When the reaction Zr-O + NH3 → Zr-NH2 + H-O of one molecule with one Zr-O bond in Zr2Al2O7 with an amorphous structure (at one 2.17 Å bond picked for a low transition state, with the attacked Zr bonded to 7 O, and the leaving O to 1 Al and 2 Zr at angles of 99° and 138° to the bond, with the molecule beside it, before it reacts) is calculated with r2SCAN+rVV10 (remark: a learned potential made the glass), the Bader charge of the attacked Zr is 2.67 e, the Bader charge of the leaving O is -1.42 e, the Bader charge of the molecule's N is -1.31 e and the Bader charge of the transferred H is 0.42 e.